a-SiO₂-coated a-InGaZnO₄ (model structure 2), added F atom (bonded to 1 Zn at 1.96 Å and 1 Ga at 2.07 Å with an angle of 107°; 2.2 Å into the amorphous InGaZnO4 from the interface) at an O vacancy with added 2 F (charge 0; 1.5 Å into the amorphous InGaZnO4 from the interface) in a stack | r2SCAN ΔSCF on HSE06 geometries (remark: atoms' shifts narrowly missed their lab check; one small model of the interface; includes a wider rearrangement of the stack) | F 1s binding energy relative to the valence band maximum of amorphous InGaZnO₄, calibrated to one measured peak 683.08 eV
Ru(0001) slab with an ordered (2×2) overlayer of O adatoms in threefold hcp positions (¼ monolayer), F atom (bonded to Ta; one of 4 alike) of intact adsorbed TaF5, coverage = 0.99/nm2 | r2SCAN ΔSCF on r2SCAN+rVV10 geometries (remark: its lab check passed, but had no case like this) | F 1s binding energy (referenced to the Fermi level, calibrated to one measured line) 684.55 eV
bare (110) face of RuAl, F atom (bonded to C; one of 6 alike) of intact adsorbed hexafluorobutadiene, coverage = 1.00/nm2 | PBEsol ΔSCF on r2SCAN+rVV10 geometries (remark: its lab check passed, but had no case like this; at best metastable, as a reacted form is lower) | F 1s binding energy (referenced to the Fermi level, calibrated to one measured line) 685.97 eV
bare (111)-oriented rhodium surface, F atom (bonded to C; one of 3 alike) of intact adsorbed CF3COOH, coverage = 1.01/nm2 | r2SCAN ΔSCF on r2SCAN+rVV10 geometries (remark: its lab check passed, but had no case like this) | F 1s binding energy (referenced to the Fermi level, calibrated to one measured line) 687.03 eV
bare β-Si₃N₄ (0001) surface, F atom (in F4W; bonded to W, and to Si of the surface) of reacted WF6 (split into F4W (on N and Si) and 2 × F (on Si)), coverage = 0.67/nm2 | r2SCAN ΔSCF on r2SCAN+rVV10 geometries (remark: its lab check passed, but had no case like this; the surface is metastable, as it has a lower form; other products may be lower) | F 1s BE (vs. E_vac of the adsorbate-free surface, one-point calibration to experiment) 693.38 eV
amorphous Al₂O₃ with 7.2 F atoms/nm², surface F atom (bonded to 2 Al; 2.4 Å below the adsorbate-free surface's top heavy atom) beside reacted BCl3 (split into BCl2 (on O) and Cl (on Al)), coverage = 0.90/nm2 | HSE06 ΔSCF on r2SCAN+rVV10 geometries (remark: its lab check passed, but had no case like this; one small patch, and a learned potential made the glass; the surface is metastable, as it has a lower form; other products may be lower) | F 1s BE (vs. E_vac of the adsorbate-free surface, one-point calibration to experiment) 692.93 eV
hydroxylated monoclinic HfO₂(-111) surface (2.3 terminal OH/nm², 2.3 bridging OH/nm²), F atom (bonded to Hf of the surface) of reacted ClF3 (split into ClF2 (on Hf) and F (on Hf)), coverage = 0.76/nm2 | r2SCAN ΔSCF on r2SCAN+rVV10 geometries (remark: its lab check passed, but had no case like this; other products may be lower) | F 1s BE (vs. E_vac of the adsorbate-free surface, one-point calibration to experiment) 688.90 eV
bare (110)-oriented molybdenum surface, F atom (bonded to 3 Mo of the surface; one of 2 alike) of reacted MoF6 (split into F4Mo (on Mo) and 2 × F (on Mo)), coverage = 0.89/nm2 | r2SCAN ΔSCF on r2SCAN+rVV10 geometries (remark: its lab check passed, but had no case like this; other products may be lower) | F 1s binding energy (referenced to the Fermi level, calibrated to one measured line) 684.65 eV
TMS-functionalized α-cristobalite SiO₂(101) with 2.4 O-TMS and 2.4 OH per nm², F atom (in C5H2F6O2; bonded to C; one of 6 alike) of reacted hexafluoroacetylacetone (enol) (turned into C6H5F6O2 (with CH3 from the slab, on Si)), coverage = 0.61/nm2 | PBEsol ΔSCF on r2SCAN+rVV10 geometries (remark: its lab check passed, but had no case like this; one of several forms of this termination; other products may be lower) | F 1s BE (vs. E_vac of the adsorbate-free surface, one-point calibration to experiment) 692.96 eV
bare CoSi2(111), ending in a Si-Co-Si trilayer, F atom (bonded to Si of the surface) of adsorbed atomic F, coverage 0.91 per nm² | r2SCAN ΔSCF on r2SCAN+rVV10 geometries (remark: its lab check passed, but had no case like this) | F 1s binding energy (referenced to the Fermi level, calibrated to one measured line) 684.57 eV
Ir(111) slab with a p(2×2) array of O adatoms in threefold fcc positions (¼ monolayer), F atom (bonded to Ir of the surface) of reacted CF2 (split into CF (on Ir and O) and F (on Ir)), coverage = 0.98/nm2 | r2SCAN ΔSCF on r2SCAN+rVV10 geometries (remark: its lab check passed, but had no case like this; other products may be lower) | F 1s binding energy (referenced to the Fermi level, calibrated to one measured line) 681.88 eV
clean Si(100)-p(2×2) surface with asymmetric dimers, F atom (bonded to Si of the surface) of reacted SiMe3F (split into C3H9Si (on Si) and F (on Si)), coverage = 0.85/nm2 | PBEsol ΔSCF on r2SCAN+rVV10 geometries (remark: its lab check passed, but had no case like this; other products may be lower) | F 1s BE (vs. E_vac of the adsorbate-free surface, one-point calibration to experiment) 690.39 eV